Computed values

Compound; Symmetry; System; Functional; Remark; Result
Ni₃Ir₂PtCu₉ intermetallic; Cm, #8; -; PBEsol; -; "density of states N(E) averaged over approximately E_F ± 0.4 eV 0.787 states/eV per atom; spin polarisation near the Fermi level -17.16 %; highest spin magnetic moment among all atomic sites 0.423 μ_B"
Ir₅Al₇ intermetallic; P3m1, #156; same cell size and shape as Ir₅Co₇; HSE06; -; density of states N(E) averaged over approximately E_F ± 0.4 eV 0.323 states/eV per atom
Re₃PtS₄Te₄; R3m, #160; -; LDA; -; density of states N(E) averaged over approximately E_F ± 0.4 eV 0.419 states/eV per atom
Ti9O17; P-1; +2% biaxial strain in the (010) plane; BEEF-vdW; -; density of states N(E) averaged over approximately E_F ± 0.4 eV 0.572 states/eV per atom
ZrNb₂Si₂C₅; P3m1, #156; ordering with P3m1 symmetry, 10% of pairs unlike; PBEsol; -; "density of states N(E) averaged over approximately E_F ± 0.4 eV 0.323 states/eV per atom; energy measured from that of the P3m1 ordering with an unlike-pair fraction of 20% 1.845 meV per atom"
scandium hafnium carbide (Sc₅Hf₃C₈); R3̄m, #166; -; HSE06; -; density of states N(E) averaged over approximately E_F ± 0.4 eV 0.450 states/eV per atom
scandium niobium nitride (ScNbN₂); P3̄m1, #164; -; PBEsol; -; "density of states N(E) averaged over approximately E_F ± 0.4 eV 0.196 states/eV per atom; total energy with respect to the P63/mmc-ordered phase 178.3 meV per atom"
Tl₂SbBi; P4̄m2, #115; -; r2SCAN; -; density of states N(E) averaged over approximately E_F ± 0.4 eV 0.181 states/eV per atom
CrTi₂HfC₂N₂; Cm, #8; ordering with Cm symmetry, 54% of pairs unlike; r2SCAN; -; "density of states N(E) averaged over approximately E_F ± 0.4 eV 0.209 states/eV per atom; spin polarisation near the Fermi level -32.04 %; highest spin magnetic moment among all atomic sites 2.557 μ_B; energy measured from that of the Cm ordering with an unlike-pair fraction of 29% -10.88 meV per atom"
zirconium silicide (ZrSi₃); Pm3̄m, #221; -; HSE06; -; density of states N(E) averaged over approximately E_F ± 0.4 eV 0.386 states/eV per atom
uranium platinum boride (UPt₄B); P6/mmm, #191; biaxially strained by +1.5% in the (112̄0) plane, cell otherwise fixed; HISS; doubtful: the cells may be in different spin or electronic states, so their differences needn't come from the stated change; "density of states N(E) averaged over approximately E_F ± 0.4 eV 0.280 states/eV per atom; spin polarisation near the Fermi level 3.59 %; highest spin magnetic moment among all atomic sites 2.053 μ_B"
Ru3Ni3GeSi5; P4mm; -; PBEsol; -; "density of states N(E) averaged over approximately E_F ± 0.4 eV 0.446 states/eV per atom; modulus of rigidity (Hill average) 51.63 GPa; E_Hill 143.0 GPa; elastic tensor component C11 236.2 GPa; elastic tensor component C12 232.8 GPa; elastic tensor component C13 138.6 GPa"
Ga₆NPAs₄; Pm, #6; -; MS2; -; density of states N(E) averaged over approximately E_F ± 0.4 eV 0.025 states/eV per atom
NbW₃S₄Se₄; Imm2, #44; uniaxial strain ∥ [001]: +1%; HSEsol; -; density of states N(E) averaged over approximately E_F ± 0.4 eV 0.228 states/eV per atom
Co₃Ir intermetallic; P3m1, #156; -; PBEsol; -; "density of states N(E) averaged over approximately E_F ± 0.4 eV 1.177 states/eV per atom; spin polarisation near the Fermi level -17.92 %; highest spin magnetic moment among all atomic sites 1.652 μ_B"
SrCaPt6In4; P6/mmm; -; HSE06; doubtful; density of states N(E) averaged over approximately E_F ± 0.4 eV 0.198 states/eV per atom